Simulation summary

Within HSE06 on r2SCAN geometries, an H atom (neighbours Ga at 1.60 Å (which has 3 O), Ga at 2.05 Å (4 O); nearest O at 2.52 and 2.69 Å) at an O vacancy holding one H (charge 0; as H on metal; the missing O was bonded to 2 In and 2 Ga; nearest metals Ga at 1.9 Å, Ga at 2.1 Å, In at 2.2 Å, In at 2.6 Å and Ga at 3.4 Å) in amorphous InGaO_x (In/Ga = 2/1) (remark: not checked against measurements; a learned potential made the glass; it may ionize in a larger cell; this form is never the stable one in HSE06) is found to have an isotropic ¹H hyperfine coupling of 30.3 MHz, a principal ¹H hyperfine value (smallest in size) of 22.5 MHz, a principal ¹H hyperfine value (middle in size) of 23.5 MHz and a principal ¹H hyperfine value (largest in size) of 44.9 MHz. Within DFT (r2SCAN), a freestanding 3.14-nm-thick (100)-oriented thin film of cubic IrAl (space group Pm-3m) (21 atomic layers thick, Al-terminated top and bottom, current in the [010] direction at 300 K) (remark: not checked against measurements; magnetic here, unlike the bulk, perhaps spuriously) is found to have a ballistic conductance per width of 13.4 G₀/nm, a ballistic conductance per cross-sectional area of 0.331 ×10¹⁵ S/m², a ratio to the bulk's ballistic conductance per area of 1.03, a ratio to the bulk's conductivity (at the same constant relaxation time) of 0.940 and a share of the ballistic conductance in the majority spin channel of 61 %.